Formula & Case & Functional & Remark & Result \\
\hline
methylated amorphous SiO2 (a model of SiOCH), with 2.8 Si-CH3 and 1.4 OH per nm² & reaction O-H* + Ru(EtCp)(NC4H4) → O-Ru(NC4H4)* + EtCpH (Ru(EtCp)(NC4H4) = (ethylcyclopentadienyl)(pyrrolyl)ruthenium), 1.45 nm² cell & rev-vdW-DF2//r²SCAN+rVV10 & r2SCAN+rVV10 missed its lab check on barriers; a lower path may exist; one patch of a glass that a learned potential made; the slab may have a lower form & activation barrier (from the adsorbed state) 2.33 eV; transition-state energy (relative to the separated reactants) 1.31 eV \\
(0001) face of ruthenium with 0.25 monolayer of atomic oxygen in a (2×2) superstructure on threefold hcp sites & reaction Ti(NMe2)4 → Ti(NMe2)3* + NMe2* (dissociative adsorption), in-plane supercell area 1.01 nm² & RPBE//r²SCAN+rVV10 & r2SCAN+rVV10 missed its lab check on barriers; a higher saddle may lie on the way; crowded by its periodic images; other bonds change too; the saddle covers only a later part of the step & activation barrier (from the start of the path) 0.06 eV; transition-state energy (relative to the separated reactants) 1.44 eV; reverse barrier 0.18 eV; overall barrier (largest rise from any state to a later one) 1.44 eV \\
otherwise uncovered Si$_{0.75}$Ge$_{0.25}$(001)-2×1, commensurate with the silicon lattice at −1.0% strain & reaction Cl* + H* → HCl(g) (recombinative desorption) at the two atoms of one dimer (Si-Cl and Si-H), in-plane supercell area 2.36 nm² & RPBE//r²SCAN+rVV10 & r2SCAN+rVV10 missed its lab check on barriers; a lower path may exist; no saddle was found; one random arrangement of the alloy & activation barrier 2.24 eV \\
bare copper(111) & reaction MoCp2H2 → MoH(C5H5)2* + H* (MoCp2H2 = bis(cyclopentadienyl)dihydridomolybdenum), in-plane cell area 0.88 nm² & rev-vdW-DF2//r²SCAN+rVV10 & r2SCAN+rVV10 missed its lab check on barriers & activation barrier (from the adsorbed state) 0.60 eV; transition-state energy (relative to the separated reactants) -0.49 eV \\
bare molybdenum(110) & reaction benzaldehyde → C7H5O* + H* (by C-H scission), in-plane cell area 1.12 nm² & r²SCAN+rVV10 & this method missed its lab check on barriers & activation barrier (from the adsorbed state) 0.72 eV; transition-state energy (relative to the separated reactants) -3.97 eV \\
Si(100)-(2×1):H with one H on each dimer atom & etch step H2O2(g) → H2O (near the surface, with no covalent bond to it) + O (on the site's own Si and its neighbour Ge), with the surface's Si-Ge (the named bond) parted (the first reaction of H2O2 near the Si-Ge dimer bond of (*Ge)2(*GeH)SiH; Ge in place of three of the site's Si neighbours), 1.18 nm² slab cell & HSE06-D3(BJ)//r²SCAN+rVV10 with a ωB97M-V cluster correction & r2SCAN+rVV10 missed its lab check on barriers; another bond may react more easily & activation barrier (from the adsorbed state) 1.29 eV; transition-state energy (relative to the separated reactants) 1.07 eV; reverse barrier 5.85 eV; overall barrier (largest rise from any state to a later one) 1.29 eV \\
Ge(111) capped by a monolayer of Cl, one on each topmost Ge & etch step (*Ge)2GeCl2 → the surface without it + GeCl2(g) (GeCl2 leaving; once the site has reacted with 1 HCl), 1.25 nm² slab cell & r²SCAN+rVV10 & this method missed its lab check on barriers; includes the strain of a crowded layer & activation barrier 1.00 eV; reverse barrier (from the adsorbed products) 0.22 eV; overall barrier (largest rise from any state to a later one, desorption included) 1.30 eV \\
Si$_{0.5}$Ge$_{0.5}$(100)-2×1 with one H saturating the dangling bond of each dimer atom & etch step (*Ge)(*GeH)(*Si)SiH + HF(g) → (*GeH)(*Si)SiHF + *GeH (HF breaking the Si-Ge back bond), scission of the 2.40 Å bond at the Si center initially coordinated by one H (1.49 Å), one Si (2.36 Å) and two Ge (2.40, 2.45 Å), 1.22 nm² cell & RPBE//r²SCAN+rVV10 & r2SCAN+rVV10 missed its lab check on barriers; one random arrangement of the alloy & activation barrier (from the adsorbed state) 1.55 eV; transition-state energy (relative to the separated reactants) 1.56 eV; reverse barrier 1.50 eV \\
Re(0001) with 1.0 F per nm² on its terrace & etch step *ReF2 + *F → ReF3(g) (the Re is an adatom, and takes F from the terrace), 1.05 nm² cell & rev-vdW-DF2//r²SCAN+rVV10 & not checked against measurements & activation barrier 0.54 eV; reverse barrier (from the adsorbed products) 0.57 eV \\
amorphous HfO$_2$ with 6.7 OH per 100 Å² of surface & reaction HfCp2Cl2 → Hf(C5H5)2Cl* + Cl* (HfCp2Cl2 = dichlorobis(cyclopentadienyl)hafnium), in-plane cell area 1.19 nm² & HSE06-D3(BJ)//r²SCAN+rVV10 & r2SCAN+rVV10 missed its lab check on barriers; a lower path may exist; one patch of a glass that a learned potential made & activation barrier (from the adsorbed state) 0.71 eV; transition-state energy (relative to the separated reactants) -0.99 eV \\
hydroxylated (110) face of rutile SnO$_2$ with 4.7 terminal OH and 4.7 bridging OH per nm² & reaction O-H* + SnCl4 → O-SnCl3* + HCl (first ligand exchange), in-plane supercell area 1.29 nm² & rev-vdW-DF2//r²SCAN+rVV10 & r2SCAN+rVV10 missed its lab check on barriers; a higher saddle may lie on the way; no saddle was found; sensitive to the slab's thickness & activation barrier (from the adsorbed state) 0.92 eV; overall barrier (largest rise from any state to a later one, desorption included) 0.92 eV \\
amorphous Al$_2$O$_3$ with 7.2 OH per 100 Å² of surface & reaction InMe3 → InMe2* + Me* (InMe3 = trimethylindium), in-plane cell area 1.11 nm² & r²SCAN+rVV10 & this method missed its lab check on barriers; includes a surface proton's move; one patch of a glass that a learned potential made; the slab has a lower form & activation barrier (from the adsorbed state) 0.37 eV \\